α-cristobalite SiO2(101) with 4.9 single silanols per nm², reaction O-MoCl4* + AlHMe2 → O-MoHCl3* + AlMe2Cl (ligand swap with a co-reactant; following O-H* + MoCl5 → O-MoCl4* + HCl; the grafted Mo is bonded to one O of the surface), 1.63 nm² cell by HSE06-D3(BJ)//r2SCAN+rVV10 (remark: not checked against measurements; a lower path may exist) → activation energy with respect to the adsorbed reactant 0.05 eV, ΔE_TS with reactants at infinite separation as reference -1.75 eV, reverse activation energy from the adsorbed products 0.33 eV, overall energy barrier including desorption (largest rise from any state to a later one) 1.17 eV
(100) silicon with a 2×1 dimer reconstruction and every dimer atom singly F-terminated, etch step (*Si)2(*SiF)CF + HF(g) → (*Si)(*SiF)CHF + *SiF (HF breaking the C-Si back bond; C in place of the reacting Si atom), 1.18 nm² cell by r2SCAN+rVV10 (remark: this method missed its lab check on barriers) → reaction barrier measured from the adsorbed initial state 1.77 eV, saddle-point energy relative to the separated-reactant asymptote 1.34 eV, reverse activation energy 2.33 eV
Si(001)-(2×1):H surface, apart from the reacting sites, reaction NH3(g) → NH2* + H* (dissociative adsorption) at the two atoms of one dimer (bare Ge and bare Ge), 2.36 nm² cell by HSE06-D3(BJ)//r2SCAN+rVV10 (remark: r2SCAN+rVV10 missed its lab check on barriers) → activation energy with respect to the adsorbed reactant 1.31 eV, ΔE_TS with reactants at infinite separation as reference 0.15 eV, reverse activation energy 1.34 eV